When an orthorhombic (Pca2_1) Hf₀.₅Zr₀.₅O₂(001) ferroelectric capacitor with N-terminated TiN(111) electrodes at zero bias (8 cation planes thick, ordered alloy, rock-salt TiN strained to fit the film, abrupt single-domain model, polarization counted from cubic fluorite, with 1/2 O added and 1/2 H added for each outermost cation at its top interface) is calculated with r2SCAN+rVV10 (remark: not checked against measurements; an electrode reconstructed; such voltages were far off in lab checks, mostly with the wrong sign), the built-in voltage (top electron barrier minus bottom, at zero displacement field) is -0.37 V.